Task: estimate the r2SCAN+rVV10 result for ZnGa2I4 in P21.
Answer: effective mass of electrons 0.49 m_0

Task: estimate the r2SCAN+rVV10 result for thallium gallium fluoride (TlGaF6) in R-3.
Answer: effective mass of electrons 0.57 m_0

Q: What does r2SCAN+rVV10 give for cadmium thorium vanadium oxide (CdThV2O8) in I-4m2?
A: The effective mass of electrons is 1.58 m_0.

Q: What does r2SCAN+rVV10 give for LiGaGeO4 in P4122?
A: The effective mass of electrons is 0.35 m_0.